Computed values

Q: What does r2SCAN meta-GGA give for Cs3Ba2PuO6 [C2/m]?
A: The magnitude of ms(Pu) with SOC is 2.60 μ_B.